HSE06@PBE predicts that TaSbO$_{5}$ (Pm) ((001) biaxial strain, ε = -4.5%) has a calculated lowest direct band-gap energy E$_{dir}$ of 4.443 eV.